## (11$\bar{2}$0) LaKSSe surface in R3m, 6.5 Å film
GAM results
remark: doubtful: it includes the strain energy of another functional's geometry
surface energy: 0.60 J m-2

## (100) ordered PbS$_{0.75}$Se$_{0.25}$ surface in Pmmn, 6.3 Å film
WC results
remark: doubtful: it includes the strain energy of another functional's geometry
surface energy: 0.71 J m-2

## CsAsH2 in Cm, (010) surface, 14.8 Å film
HSE06 results
surface energy: 0.13 J m-2

## TlI3 in Pnma, (001) surface, 9.6 Å film
HSE12s results
remark: doubtful: it includes the strain energy of another functional's geometry
surface energy: 0.03 J m-2

## (11$\bar{2}$0) Hf$_4$CN$_3$ surface in P$\bar{3}$m1, 7.9 Å film
MACE-MPA-0 (machine-learned potential) results
surface energy: 2.30 J m-2

## (110) Pb$_2$Tl$_2$Se$_3$ surface in C2/m, 8.2 Å film
PET-MAD-S 1.6 (machine-learned potential) results
surface energy: 0.27 J m-2

## (010) ordered CdS$_{0.6}$Se$_{0.2}$Te$_{0.2}$ surface in Imm2, 6.4 Å film
PET-OMat-S+D3(BJ) (machine-learned potential) results
surface energy: 0.49 J m-2

## (11$\bar{2}$0) AuCsF$_6$ surface in R$\bar{3}$, 4.0 Å film
optB88-vdW results
remark: doubtful: it includes the strain energy of another functional's geometry
surface energy: 0.24 J m-2

## (001) Nb$_6$Ta$_2$Ti surface in C2/m, 15.1 Å film
PBEsol results
surface energy: 2.76 J m-2

## (110) Ni$_2$PdCo surface in P4/mmm, 5.4 Å film
r²SCAN results
surface energy: 2.12 J m-2

## (110) CuNiYMg surface in F$\bar{4}$3m, 9.2 Å film
HSE06 results
remark: doubtful: it includes the strain energy of another functional's geometry
surface energy: 1.00 J m-2

## (110) Li$_2$O surface in P4$_2$/mnm, 9.1 Å film
sX-LDA results
remark: doubtful: it includes the strain energy of another functional's geometry
surface energy: 0.86 J m-2